With rev-vdW-DF2, we obtain for HgSnSTe (space group Amm2, No. 38) a density of 7.485 g/cm³, a mean distance to the nearest neighbour of 2.813 Å, a lattice constant a of 4.176 Å, a lattice constant b of 4.043 Å, a lattice constant c of 12.59 Å and a mean distance from the Hg site to its first shell of neighbours of 2.700 Å.